Computed values

rhombohedral RbGdTeSe (R3m, no. 160) was studied in r2SCAN+rVV10, where its Gd NQCC (absolute value) equals 77.3 MHz, its max. NQR freq. (Gd) equals 38.7 MHz, its principal EFG component V$_{zz}$ at the Te site equals 1.66 ×10²¹ V/m², its EFG asymmetry parameter η at the Te site equals 0.01, its principal EFG component V$_{zz}$ at the Se site equals -1.03 ×10²¹ V/m² and its EFG asymmetry parameter η at the Se site equals 0.04.